Calculated properties

Crystal & Space group & Case & Theory & Remark & Result \\
\hline
WSSe & P-6m2 & +3.6% shear strain between [1-100] and [0001] & GFN1-xTB (tight binding) & doubtful: it relaxed to a cell whose proportions differ from the given one's by over 8% & frequency of the lowest Γ-point optical mode (negative values denote imaginary frequencies) 21.49 cm⁻¹ \\
ZrRu2Si2 & I4/mmm & on the lattice of ZrNi2Si2 & LDA & - & density of states within about 0.2 eV of the Fermi energy 0.649 states/eV per atom \\
Cs2SrMgBi2 & P-4m2 & - & GGA-PBEsol & - & mean atomic volume 42.5 Å³ per atom \\
Fr2AgBiBr6 & Fm-3m & - & GGA-PBEsol & - & static dielectric constant 13.6 \\